DFT results

At the scalar-relativistic r2SCAN level, a free pair of neutral silicon and bromine atoms (lowest electronic state found, spin-unrestricted) shows an expectation value of the S² operator with the atoms 0.5 Å apart of 3.76, an expectation value of the S² operator with the atoms 0.6 Å apart of 3.76, an expectation value of the S² operator with the atoms 0.7 Å apart of 0.75, an expectation value of the S² operator with the atoms 0.8 Å apart of 0.81, an expectation value of the S² operator with the atoms 0.9 Å apart of 0.78 and an expectation value of the S² operator with the atoms 1 Å apart of 0.77.
According to scalar-relativistic r2SCAN, a free pair of neutral silver and lead atoms (lowest electronic state found, spin-unrestricted) has an expectation value of the S² operator with the atoms 0.4 Å apart of 0.76, an expectation value of the S² operator with the atoms 0.45 Å apart of 0.75, an expectation value of the S² operator with the atoms 0.5 Å apart of 0.76, an expectation value of the S² operator with the atoms 0.6 Å apart of 1.73, an expectation value of the S² operator with the atoms 0.7 Å apart of 0.76 and an expectation value of the S² operator with the atoms 0.8 Å apart of 0.75.
According to scalar-relativistic r2SCAN, a free pair of neutral potassium and antimony atoms (lowest electronic state found, spin-unrestricted) has an expectation value of the S² operator with the atoms 0.6 Å apart of 6.01, an expectation value of the S² operator with the atoms 0.7 Å apart of 6.01, an expectation value of the S² operator with the atoms 0.8 Å apart of 6.01, an expectation value of the S² operator with the atoms 0.9 Å apart of 2.01, an expectation value of the S² operator with the atoms 1 Å apart of 0.00 and an expectation value of the S² operator with the atoms 1.1 Å apart of 0.00.
At the scalar-relativistic r2SCAN level, a free pair of neutral rubidium and iodine atoms (lowest electronic state found, spin-unrestricted) shows an expectation value of the S² operator with the atoms 1.3 Å apart of 2.00, an expectation value of the S² operator with the atoms 1.4 Å apart of 2.00, an expectation value of the S² operator with the atoms 1.5 Å apart of 0.00, an expectation value of the S² operator with the atoms 1.6 Å apart of 0.00, an expectation value of the S² operator with the atoms 1.8 Å apart of 0.00 and an expectation value of the S² operator with the atoms 2 Å apart of 0.00.
According to scalar-relativistic r2SCAN, a free pair of neutral sulfur and germanium atoms (lowest electronic state found, spin-unrestricted) has an expectation value of the S² operator with the atoms 0.5 Å apart of 2.00, an expectation value of the S² operator with the atoms 0.6 Å apart of 2.00, an expectation value of the S² operator with the atoms 0.7 Å apart of 0.00, an expectation value of the S² operator with the atoms 0.8 Å apart of 0.00, an expectation value of the S² operator with the atoms 0.9 Å apart of 0.00 and an expectation value of the S² operator with the atoms 1 Å apart of 0.00.
According to scalar-relativistic r2SCAN, a free pair of neutral zirconium and rhodium atoms (lowest electronic state found, spin-unrestricted) has an expectation value of the S² operator with the atoms 0.3 Å apart of 3.75, an expectation value of the S² operator with the atoms 0.35 Å apart of 0.78, an expectation value of the S² operator with the atoms 0.4 Å apart of 1.38, an expectation value of the S² operator with the atoms 0.45 Å apart of 3.77, an expectation value of the S² operator with the atoms 0.5 Å apart of 3.76 and an expectation value of the S² operator with the atoms 0.6 Å apart of 3.76.
At the scalar-relativistic r2SCAN level, an isolated pair of neutral Sb atoms (lowest electronic state found, spin-unrestricted) shows an expectation value of the S² operator with the atoms 1.4 Å apart of 0.00, an expectation value of the S² operator with the atoms 1.5 Å apart of 0.00, an expectation value of the S² operator with the atoms 1.6 Å apart of 0.00, an expectation value of the S² operator with the atoms 1.8 Å apart of 0.00, an expectation value of the S² operator with the atoms 2 Å apart of 0.00 and an expectation value of the S² operator with the atoms 2.2 Å apart of 0.00.
At the scalar-relativistic r2SCAN level, a free pair of neutral antimony and tungsten atoms (lowest electronic state found, spin-unrestricted) shows an expectation value of the S² operator with the atoms 1.5 Å apart of 3.79, an expectation value of the S² operator with the atoms 1.6 Å apart of 3.78, an expectation value of the S² operator with the atoms 1.8 Å apart of 3.79, an expectation value of the S² operator with the atoms 2 Å apart of 3.84, an expectation value of the S² operator with the atoms 2.2 Å apart of 4.02 and an expectation value of the S² operator with the atoms 2.4 Å apart of 4.42.
According to scalar-relativistic r2SCAN, a free pair of neutral nitrogen and arsenic atoms (lowest electronic state found, spin-unrestricted) has an expectation value of the S² operator with the atoms 0.9 Å apart of 0.00, an expectation value of the S² operator with the atoms 1 Å apart of 0.00, an expectation value of the S² operator with the atoms 1.1 Å apart of 0.00, an expectation value of the S² operator with the atoms 1.2 Å apart of 0.00, an expectation value of the S² operator with the atoms 1.3 Å apart of 0.00 and an expectation value of the S² operator with the atoms 1.4 Å apart of 0.00.
According to scalar-relativistic r2SCAN, an isolated pair of neutral Be and Mn atoms (lowest electronic state found, spin-unrestricted) has an expectation value of the S² operator with the atoms 1.4 Å apart of 4.12, an expectation value of the S² operator with the atoms 1.5 Å apart of 4.26, an expectation value of the S² operator with the atoms 1.6 Å apart of 4.44, an expectation value of the S² operator with the atoms 1.8 Å apart of 9.00, an expectation value of the S² operator with the atoms 2 Å apart of 9.11 and an expectation value of the S² operator with the atoms 2.2 Å apart of 9.20.
According to scalar-relativistic r2SCAN, a free pair of neutral rubidium and xenon atoms (lowest electronic state found, spin-unrestricted) has an expectation value of the S² operator with the atoms 1.3 Å apart of 3.76, an expectation value of the S² operator with the atoms 1.4 Å apart of 0.83, an expectation value of the S² operator with the atoms 1.5 Å apart of 1.08, an expectation value of the S² operator with the atoms 1.6 Å apart of 0.75, an expectation value of the S² operator with the atoms 1.8 Å apart of 0.75 and an expectation value of the S² operator with the atoms 2 Å apart of 0.75.
At the scalar-relativistic r2SCAN level, an isolated pair of neutral N and Rh atoms (lowest electronic state found, spin-unrestricted) shows an expectation value of the S² operator with the atoms 0.15 Å apart of 2.02, an expectation value of the S² operator with the atoms 0.2 Å apart of 2.00, an expectation value of the S² operator with the atoms 0.25 Å apart of 2.00, an expectation value of the S² operator with the atoms 0.3 Å apart of 2.00, an expectation value of the S² operator with the atoms 0.35 Å apart of 2.01 and an expectation value of the S² operator with the atoms 0.4 Å apart of 2.04.
At the scalar-relativistic r2SCAN level, an isolated pair of neutral B and P atoms (lowest electronic state found, spin-unrestricted) shows an expectation value of the S² operator with the atoms 0.3 Å apart of 0.00, an expectation value of the S² operator with the atoms 0.35 Å apart of 0.00, an expectation value of the S² operator with the atoms 0.4 Å apart of 0.00, an expectation value of the S² operator with the atoms 0.45 Å apart of 0.00, an expectation value of the S² operator with the atoms 0.5 Å apart of 0.00 and an expectation value of the S² operator with the atoms 0.6 Å apart of 0.00.
At the scalar-relativistic r2SCAN level, a free pair of neutral fluorine and iridium atoms (lowest electronic state found, spin-unrestricted) shows an expectation value of the S² operator with the atoms 1.1 Å apart of 2.02, an expectation value of the S² operator with the atoms 1.2 Å apart of 2.02, an expectation value of the S² operator with the atoms 1.3 Å apart of 2.03, an expectation value of the S² operator with the atoms 1.4 Å apart of 2.04, an expectation value of the S² operator with the atoms 1.5 Å apart of 2.04 and an expectation value of the S² operator with the atoms 1.6 Å apart of 2.06.
At the scalar-relativistic r2SCAN level, a free pair of neutral sulfur and silver atoms (lowest electronic state found, spin-unrestricted) shows an expectation value of the S² operator with the atoms 1.2 Å apart of 0.76, an expectation value of the S² operator with the atoms 1.3 Å apart of 0.76, an expectation value of the S² operator with the atoms 1.4 Å apart of 0.76, an expectation value of the S² operator with the atoms 1.5 Å apart of 0.76, an expectation value of the S² operator with the atoms 1.6 Å apart of 0.76 and an expectation value of the S² operator with the atoms 1.8 Å apart of 0.76.
At the scalar-relativistic r2SCAN level, a free pair of neutral potassium and gallium atoms (lowest electronic state found, spin-unrestricted) shows an expectation value of the S² operator with the atoms 1.1 Å apart of 2.01, an expectation value of the S² operator with the atoms 1.2 Å apart of 2.01, an expectation value of the S² operator with the atoms 1.3 Å apart of 2.01, an expectation value of the S² operator with the atoms 1.4 Å apart of 2.01, an expectation value of the S² operator with the atoms 1.5 Å apart of 2.01 and an expectation value of the S² operator with the atoms 1.6 Å apart of 2.02.